First-principles data

HfSiTe [P4/nmm], neutral Hf vacancy, 24-atom cell by r2SCAN+rVV10 => density of states within about 0.4 eV of the Fermi level 0.345 states/eV per atom